{"compound": "GaN(0001)-2×2, N adatom structure, H-covered", "system": "reaction AlCH3(g) → AlCH3* (adsorption of a growth species), surface supercell of 1.05 nm²", "method": "r²SCAN+rVV10", "remark": "not checked against measurements; a bond of the slab itself opens; includes a rearrangement of the surface", "adsorption energy (negative if bound) [eV]": -3.39}